{"formula": "cubic Y2O3", "sg": "Ia-3", "case": "vacancy of O next to a vacancy of O, in its lowest form at each charge", "xc": "r2SCAN", "remark": "not checked against measurements", "relaxation volume of the defect with charge -1, electron chemical potential at the VBM [Å3]": 4.2, "relaxation volume ΔV_rel of the -1 charge state, Fermi energy at the conduction band edge [Å3]": -0.1}
{"formula": "4H-SiC", "sg": "P63mc", "case": "P on Si's site next to interstitial H, on the quasi-cubic site of Si, net spin 0 μB at charge +2 and 1 μB at charge +1, in a metastable form at charge +1", "xc": "HISS", "remark": "one charge is never the lowest (negative U); it has rearranged away from the named sites; the pair isn't bound at some charges; such values missed their lab check", "vertical absorption energy for exciting an electron from the defect at charge +1 to the conduction band [eV]": 1.98, "vertical emission energy for radiative hole capture at charge state +1 [eV]": 1.70}
{"formula": "indium gallium oxide (amorphous, 1 In per 2 Ga)", "case": "O atom (bonded to 3 Ga; 2.84 Å from the defect) at an O vacancy (charge 0; the missing O was bonded to 2 In and 2 Ga; nearest metals Ga at 1.5 Å, In at 1.9 Å, In at 2.3 Å, Ga at 2.5 Å and Ga at 3.4 Å)", "xc": "r2SCAN", "remark": "such values missed their lab check; a learned potential made the glass", "¹⁷O NMR quadrupolar coupling parameter C_Q [MHz]": 6.12, "electric-field-gradient (EFG) asymmetry η": 0.53}
{"formula": "saddle point of the gas-phase CH₃CH₂OH + Si(CH₃)(OSiH₃)₃ → CH₄ + Si(OSiH₃)₃(OCH₂CH₃) reaction", "case": "singlet path; second reactant: a molecular model of a methyl; surface modeled: a low-k organosilicate", "xc": "ωB97X-D3(BJ)", "absolute value of the imaginary frequency [cm⁻¹]": 1224, "hydrogen–silicon interatomic distance for the additional bond joining the reactants [Å]": 1.82, "bond order (Mayer) of the additional H···Si bonding interaction between the reactants": 0.18, "Hirshfeld partial charge summed over the first reactant's atoms [e]": 0.06}
{"formula": "a 5-atom Ru cluster on Cu(111)", "case": "lowest form found, unreacted with the surface", "xc": "RPBE", "remark": "the same calculation in r2SCAN+rVV10 missed its lab check; the program warned about an electronic state; its magnetic state differs between methods", "energy released per atom when isolated adatoms aggregate into the cluster (positive if exothermic) [eV]": 1.46, "energy to remove one atom from the cluster as an isolated adatom [eV]": 1.35, "energy per metal atom referenced to the bulk phase of the metal [eV]": 1.79, "cohesive energy per atom of the adsorbed cluster, including its bonding to the surface, vs. free atoms (positive = bound) [eV]": 4.19, "dissociation energy into adsorbed 3-atom and 2-atom clusters [eV]": 2.09}
{"formula": "gaseous Mo(EtCp)⁻", "case": "septet, anion of: (ethylcyclopentadienyl)molybdenum", "xc": "r2SCAN-D4//ωB97X-D3(BJ)", "remark": "the singlet is spin-contaminated, so the true gap may differ much", "electronic energy of the singlet relative to the septet [eV]": 0.88}
{"formula": "In₂O₃ in the amorphous state", "case": "O atom (bonded to 4 In at 2.15 to 2.17 Å), undefected host, quenched structure no. 4", "xc": "r2SCAN", "remark": "such values missed their lab check; a learned potential made the glass", "¹⁷O NMR quadrupolar coupling parameter C_Q [MHz]": -1.98, "electric-field-gradient (EFG) asymmetry η": 0.69}
{"formula": "reaction FeF₃(g) + e⁻ → FeF₂⁺(g) + F(g) + 2e⁻", "xc": "ωB97M-V//ωB97X-D3(BJ)", "remark": "not checked against measurements", "thermodynamic threshold energy at 0 K [eV]": 14.33}
{"formula": "polar orthorhombic (Pca21) ZrO2 with N on 3.12% of the anion sites and compensating vacancies on 1.56% of the O sites", "case": "(001) film at -2% biaxial strain, Zr32O61N2 cell, single domain, axis 1 the long one and 3 along the polarization as counted from fluorite", "xc": "LDA", "remark": "not checked against measurements; functionals disagree widely", "stress-form piezoelectric constant (e33) [C m⁻²]": -0.81}
{"formula": "Cl⁻ coordination to aqueous [IrCl₄(H₂O)₂]⁻ that releases H₂O and forms [IrCl₅(H₂O)]²⁻", "xc": "PBE0-D3(BJ)/SMD//B3LYP-D4 with no outer waters", "remark": "the same calculation in ωB97M-V/SMD missed its lab check; the method's mean absolute error on like measurements is 8.8 log units", "common logarithm of the equilibrium binding constant at 25 °C": 4.0}
{"formula": "amorphous In-Zn oxide (In:Zn = 1:2)", "case": "In atom (neighbours O at 2.15, 2.18, 2.21, 2.25, 2.25 and 2.25 Å; nearest metal Zn at 2.98 Å; 3.53 Å from the defect) at an O vacancy (charge +1; the missing O was bonded to 2 In and 2 Zn; nearest metals In at 1.8 Å, Zn at 2.0 Å, In at 2.6 Å, Zn at 3.0 Å and Zn at 3.0 Å)", "xc": "r2SCAN", "remark": "a learned potential made the glass; this form is never the stable one in HSE06", "s contribution to the local spin moment in the PAW sphere [electrons]": -0.001, "p-orbital spin population in the atom's PAW sphere [electrons]": -0.002, "net spin of d character in the atom's projector augmented-wave sphere [electrons]": 0.000}
{"formula": "decomposition of surface-bound Al(CH₃)I₂ to surface-bound Al(CH₃)I and iodine adatom on Mo(110)", "xc": "rev-vdW-DF2", "remark": "the path may not begin at the reactant's pose", "Al–I distance in the transition state, breaking bond [Å]": 2.66, "magnitude of the TS imaginary frequency with the slab atoms held fixed [cm⁻¹]": 12, "q_Bader(ads) at the TS [e]": -0.03, "zero-point vibrational energy correction to the forward reaction barrier [eV]": -0.01}
{"formula": "W at an Ru site in a-Ru₅₀Zr₅₀", "case": "averaged over sites", "xc": "r2SCAN", "remark": "this method missed its lab check; a learned potential made the glass; some hops differ from the host atom's; sites were chosen for an easy hop of the host's atom", "vacancy-hop activation energy relative to Ru self-diffusion (migration barrier difference minus binding energy) [eV]": 0.70}
{"formula": "Si-C bond breaking in the Si(OH)₃-CH(SiH₃)₂ model cluster for SiC or SiCO (etch species: HF₂⁻, solvent: water)", "case": "associative attack at 1 molar etchant, with 3 more water molecules included explicitly", "xc": "PBE0-D3(BJ)/SMD//B3LYP-D4", "remark": "this method missed its lab check", "Gibbs free energy of the reactant complex relative to the separated reactants at 25 °C [kJ mol⁻¹]": 6.2, "Gibbs free energy of the first transition state (Si-F bond formation) relative to the separated reactants at 25 °C [kJ mol⁻¹]": 60.9, "Gibbs energy of the addition intermediate at 25 °C measured from the isolated reactants [kJ mol⁻¹]": 41.5, "Gibbs energy of the Si–C cleavage/H-transfer transition state (TS2) at 25 °C measured from the reactants at infinite separation [kJ mol⁻¹]": 117.0, "Gibbs energy ΔG of the post-reactive complex relative to the reactants at infinite separation (25 °C) [kJ mol⁻¹]": -73.1}
{"formula": "Ta(NH)F₅/ε-TaN(101̄1) (N-terminated surface)", "xc": "optB88-vdW//rev-vdW-DF2", "remark": "the same calculation in rev-vdW-DF2 missed its lab check; some starts fell apart, so it may be short-lived", "E_f (vs. Ta(s), HF(g), NH₃(g), H₂(g)) [eV]": -10.33}
{"formula": "bare Ru(0001)", "case": "reaction [C4H9S]* + Ru(tmm)(CO)3 → [C4H9S]Ru(tmm)(CO)2* + CO (Ru(tmm)(CO)3 = tricarbonyl(trimethylenemethane)ruthenium) at a full inhibitor layer of butanethiol (bound by BuSH → C4H9S* + ½ H2; 5.7 per nm²), less one molecule per cell,, 1.57 nm² cell, gas at 10 Pa", "xc": "transition-state theory on r2SCAN+rVV10", "remark": "not checked against measurements; from a constrained structure, not a true saddle; the true top may be higher; with estimated vibrations", "log10 of the first-order pre-exponential factor for reaction of the adsorbed species in s⁻¹ at 250 °C": 12.5, "log10 of the rate constant from the adsorbed state in s⁻¹ at 250 °C": -1.9}
{"formula": "amorphous HfO2 with 6.7 OH per nm²", "case": "(cyclopentadienyl)tris(dimethylamido)hafnium adsorbed on a full inhibitor layer of butylamine (bound by BuNH2 + OH* → C4H10N* + H2O; 4.2 per nm²), less one molecule per cell,, 1.19 nm² cell, gas at 10 Pa", "xc": "transition-state theory on ωB97M-V//r2SCAN+rVV10", "remark": "not checked against measurements; one patch of a glass that a learned potential made; with estimated vibrations", "log10 θ_mol,eq (fractional, non-reactive) at 250 °C": -7.1}
{"formula": "HfZrO₄", "sg": "#7", "case": "interstitial H complexed with interstitial H, polar orthorhombic phase, Hf and Zr in alternate (001) planes, charge 0, atom: Hf with 7 O at 2.08 to 2.26 Å and 1 H at 2.43 Å, 2.4 Å from the defect", "xc": "HSE06 ΔSCF on r2SCAN geometries", "remark": "such values missed their lab check, which had only other elements; the frozen core may make Hf's shifts 10 to 20% too large", "Hf 4f core-level shift (CLS) referenced to the ideal bulk crystal [eV]": 0.15}
{"formula": "gas-phase dissociation SnH2Et2 → SnHEt2 + H", "xc": "ωB97M-V//ωB97X-D3(BJ)", "remark": "not checked against measurements", "bond dissociation energy D_0 [eV]": 3.22}
{"formula": "dissociation of adsorbed COH into adsorbed CO and H on the Al/Ir-terminated IrAl(110) surface", "xc": "optB88-vdW//rev-vdW-DF2", "remark": "the same calculation in rev-vdW-DF2 missed its lab check; the saddle is mainly another motion than the bond's breaking", "activation energy from the adsorbed reactant [eV]": 0.81}
{"formula": "organosilica glass (SiCOH) with Si:CH3 = 3:1 (model composition Si₃₀C₁₀O₅₅H₃₀)", "case": "one Ne atom, one cell's permeation bottleneck, transition state, inside a 13 Si/13 O ring, center 1.55 Å from the nearest original glass atom position, tightest contact 2.25 Å from Ne to H", "xc": "r2SCAN+rVV10", "remark": "the glass is a bond-switching model", "atoms-in-molecules (AIM) charge on neon [e]": -0.02, "largest single-atom displacement of the glass network [Å]": 0.83, "energy cost of deforming the glass [eV]": 0.13}
{"formula": "anatase TiO2", "sg": "I41/amd", "case": "Fe on Ti's site, charge +1, spin 3/2, about D2d symmetry, nucleus: Ti with 6 O at 1.91 to 2.01 Å, 3.8 Å from the atom with the most spin, mean of 4 alike", "xc": "HSE06", "remark": "hardly checked against measurements for such a metal; a lower, rearranged state exists", "⁴⁷Ti Fermi contact term a_iso [MHz]": -0.42, "titanium-47 axial hyperfine parameter b, defined by A∥ = a + 2b [MHz]": -0.07}
{"formula": "O-covered Ir(111) (0.25 ML, fcc sites, 2×2)", "case": "Cl atom (bonded to Ir of the surface; accepting an H bond from O) of reacted SiHCl3 (split into Cl2Si (on Ir and O), H (on O) and Cl (on Ir)), adsorption density 0.98 nm⁻²", "xc": "r2SCAN+rVV10", "remark": "other products may be lower", "interatomic distance of the Cl-Ir bond (adsorbate to substrate) [Å]": 2.36, "H···acceptor distance of the hydrogen bond accepted from O [Å]": 2.10, "height along the surface normal, measured from the adsorbate-free slab's topmost heavy atom [Å]": 1.1}
{"formula": "α-Al2O3", "sg": "R-3c", "case": "vacancy of O, in its lowest form at each charge", "xc": "r2SCAN", "remark": "not checked against measurements", "lowest principal value of the force dipole tensor at defect charge q = 0 (positive when it dilates the crystal) [eV]": -3.5, "median of the three elastic dipole tensor eigenvalues for the defect with charge 0 (positive when the crystal tends to expand) [eV]": -1.0, "maximum eigenvalue of the elastic dipole tensor Pij for q = 0 (positive = expansive) [eV]": -0.4}
{"formula": "BaZrO₃ with the perovskite structure", "case": "epitaxial (001) film, -1% in-plane biaxial strain, I4/mcm symmetry", "xc": "HSE06 on r2SCAN+rVV10 geometries", "remark": "not checked against measurements", "computed energy gap [eV]": 4.81}
{"formula": "perovskite SrTiO3", "case": "(110) film at +1% biaxial strain, space group Cc, pseudocubic axes a ≤ b, single domain at 0 K and fixed strain", "xc": "r2SCAN+rVV10 with PBEsol's Born charges and ε∞", "remark": "this method missed its lab check; seems to include a switch that may be irreversible; the cell is polar, so this may be a frozen ferroelectric's response; its symmetry isn't settled; r2SCAN+rVV10 missed a lab check of how strain shifts anatase's soft mode; omits the quantum motion that keeps real SrTiO3 non-polar", "out-of-plane ΔP at 1 MV/cm (softer polarity) [μC/cm²]": 31.87, "volumetric energy storage density (ESD) at 1 MV/cm across the film thickness in the softer bias polarity [J/cm³]": 5.92}
{"formula": "the gas-phase dissociative electron attachment e⁻ + AsOI2 → AsI2 + O⁻", "xc": "ωB97M-V//ωB97X-D3(BJ)", "remark": "not checked against measurements", "thermodynamic threshold energy at 0 K [eV]": 1.88}
{"formula": "isolated Fe⁰–Pb⁰ atom pair", "case": "state: lowest found, energy reference: free atoms", "xc": "scalar-relativistic LDA", "remark": "not checked against measurements; lacks spin-orbit coupling, which matters here", "E_int at R = 1.6 Å [eV]": 11.12, "E_int at R = 1.8 Å [eV]": 2.500, "E_int at R = 2 Å [eV]": -1.368, "E_int at R = 2.2 Å [eV]": -2.772, "E_int at R = 2.4 Å [eV]": -3.093}
{"formula": "Ta at an W site in a-WSi₂", "case": "averaged over sites", "xc": "r2SCAN", "remark": "a learned potential made the glass", "Bader partial charge of tantalum [e]": 0.96, "V_Bader(Ta) [Å3]": 13.8, "magnetic moment of Ta [μB]": 0.0, "distance between Ta and the closest atom [Å]": 2.52}
{"formula": "NbOI₂ monolayer (NbOI₂ structure type)", "case": "at -2% strain along the metal-oxygen chain axis with the other axis held, relaxed from a polar start", "xc": "r2SCAN", "remark": "not checked against measurements; it has no polar well", "lattice constant along the metal-oxygen chain axis [Å]": 3.837, "lattice constant along the halogen-bridged axis [Å]": 7.550, "thickness between the outermost atomic planes [Å]": 4.60, "metal dimerization (long minus short metal-metal distance across the halogen bridges) [Å]": 1.289, "2D stress along the metal-oxygen chain axis (positive if tensile) [N/m]": -2.35, "2D stress along the halogen-bridged axis (positive if tensile) [N/m]": -0.10}
{"formula": "the gas-phase dissociative electron attachment e⁻ + SiCl(NCO) → SiCl⁻ + NCO", "xc": "r2SCAN-D4//ωB97X-D3(BJ)", "remark": "not checked against measurements", "thermodynamic threshold energy at 0 K [eV]": 3.25}
{"formula": "an isolated pair of neutral F and Tc atoms", "case": "lowest electronic state found, relative to the separate atoms", "xc": "scalar-relativistic CCSD(T)", "remark": "not checked against measurements; less sure, as one determinant describes the pair poorly", "E_int at R = 1.6 Å [eV]": -2.575}